Computed values

an O vacancy near the interface of amorphous HfO2 on amorphous InGaZn4O7, 0.6 Å into the amorphous InGaZn4O7 from interface 1, at a site bonded to 1 Ga + 1 Hf + 1 Zn; TASK (remark: one site in one model; the glass itself may hold the carrier; a nearby site is lower; a lower state of another sort isn't counted; includes a wider rearrangement of the stack; not converged with the cell's size; a lower structure may be missing; the same calculation in HSE06 missed its lab check); +2/0 trap level above the valence band edge of amorphous InGaZn$_{4}$O$_{7}$: 2.00 eV
V_O–H complex near the a-Al$_{2}$O$_{3}$/a-InGaZn$_{4}$O$_{7}$ interface, 0.4 Å into the amorphous Al2O3 from interface 2; TASK (remark: one site in one model; the passivant doesn't stay bonded at the defect; a nearby site is lower; a lower state of another sort isn't counted; includes a wider rearrangement of the stack; an unsure charge correction; the same calculation in HSE06 missed its lab check); +3/+1 trap level above the valence band edge of amorphous InGaZn$_{4}$O$_{7}$: 2.19 eV